DFT results

HfO2 (space group Pca21), F on O's site next to Mg on Hf's site, charge 0, spin 1/2, on the O site with 3 Hf at a mean 2.10 Å, about C1 symmetry, nucleus: Hf with 7 O at 2.02 to 2.24 Å, 2.24 Å from the atom with the most spin
functional: PBEsol on HSE06 geometries
remark: this charge is never the stable one; the electron may be partly the host's own
net unpaired spin inside the atomic Voronoi polyhedron: -0.008 electrons

theta-alumina, vacant Al site next to Al-site Hf, charge -1, spin 1/2, on the Al site with 4 O at a mean 1.77 Å and the Al site with 6 O at a mean 1.93 Å, about Cs symmetry, nucleus: Hf with 6 O at 1.98 to 2.17 Å, part of the defect, 6.58 Å from the atom with the most spin
functional: DFT-HSE06
net unpaired spin inside the atomic Voronoi polyhedron: 0.000 electrons

lone Nb ad-atom on Pd(111)
functional: transition-state theory on PBEsol
remark: the same calculation in r2SCAN+rVV10 missed its lab check on barriers; only a scale, as the barrier is under 3 kT
adatom hop rate per path along the easy diffusion direction at 250 °C: 3.7e+11 s⁻¹
adatom hop rate per path along the easy diffusion direction at 400 °C: 6.2e+11 s⁻¹

capacitor at V = 0 (film: wurtzite Ga0.67Sc0.33N (0001), both electrodes: TiC (111) with C termination), 8 cation layers thick, ordered alloy with zigzag minority-cation chains, rock-salt TiC strained to match the film, single domain
functional: r²SCAN+rVV10
remark: not checked against measurements; the electrode is strained by up to 6.3%; an electrode reconstructed; an interface reacted
zero-field out-of-plane polarisation of the structure at the film centre, referenced to the layered hexagonal structure: 116.5 μC cm⁻²
electric displacement field (D) at the film midplane: 117.1 μC cm⁻²
out-of-plane strain at the film centre with respect to bulk constrained to the same in-plane lattice: 0.1 %